Calculated properties

beta-W-type Nb₃In, under 6 GPa pressure by HSE (remark: doubtful: differences from other cells or methods may come from unequal k-meshes, smearings or other settings) => DOS within ~0.2 eV of EF 1.205 states/eV per atom
SrPdAl3 [I4mm], +2.25% shear strain between [001] and [110] by HSE => DOS within ~0.2 eV of EF 0.352 states/eV per atom, strain energy Es 0.879 meV/atom, shear stress τ 0.744 GPa
WAl5 [R32], +3.6% uniaxial strain along [1-100], other dimensions held by SCAN => DOS within ~0.2 eV of EF 0.247 states/eV per atom
Cu₄SiP [R3̄m] by GGA-PBEsol => DOS within ~0.2 eV of EF 0.373 states/eV per atom, shear modulus (VRH average) 42.15 GPa, E_Hill 114.7 GPa, single-crystal elastic constant C11 195.9 GPa, single-crystal elastic constant C12 114.8 GPa, single-crystal elastic constant C13 99.60 GPa
Ga₃Al₂N₂As₃ [R3m] by GGA-PBEsol => DOS within ~0.2 eV of EF 0.108 states/eV per atom
Sr2CuAl [R3m] by HSE => DOS within ~0.2 eV of EF 0.800 states/eV per atom
V₂MoCr [Fm3̄m] by MVS => DOS within ~0.2 eV of EF 0.899 states/eV per atom, ⟨vF⟩ 4.828 10⁵ m/s
Ti3RhAl3Sn2 [P-62m], on the lattice of Sc3RhAl3Sn2 by GGA-PBEsol => DOS within ~0.2 eV of EF 1.059 states/eV per atom, DOS spin polarization near EF 7.75 %, largest local spin magnetic moment μ_spin 0.225 Bohr magnetons
Heusler FeCo₂Ge, uniaxial strain ∥ [111]: +0.8% by DFT-LDA => DOS within ~0.2 eV of EF 1.390 states/eV per atom, ⟨vF⟩ 1.875 10⁵ m/s, DOS spin polarization near EF -70.27 %, largest local spin magnetic moment μ_spin 2.668 Bohr magnetons
Cu₂As [Fm3̄m] by HSE => DOS within ~0.2 eV of EF 0.330 states/eV per atom, ⟨vF⟩ 9.490 10⁵ m/s
ZrRu₃B [Pm3̄m], keeping the TaRu₃B lattice by HSE03+SOC => DOS within ~0.2 eV of EF 0.314 states/eV per atom
Ta₄CP₂N [P3̄m1], keeping the V₄CP₂N lattice by LDA+SOC => DOS within ~0.2 eV of EF 0.393 states/eV per atom
Ta₂MoSi₂ [P4/mbm] by mBEEF => DOS within ~0.2 eV of EF 0.520 states/eV per atom
CaScCu₂Pb₂ [P3̄m1], +0.5% biaxial strain parallel to (0001) by DFT-LDA => DOS within ~0.2 eV of EF 0.465 states/eV per atom, average of the two in-plane principal stresses (tension taken as positive) 0.734 GPa
TaTiSiC₃ [P3m1] by PBEsol+SOC => DOS within ~0.2 eV of EF 0.477 states/eV per atom
MgHf₄InC₂ [P6̄m2] by HISS => DOS within ~0.2 eV of EF 0.300 states/eV per atom